At the r2SCAN+rVV10 level, TiW2O8 (space group P-3m1) shows a low-frequency dielectric constant of 15. At the DFT (r2SCAN) level, Co2PdS4 (space group Fd-3m) shows a K_0 of 129 GPa.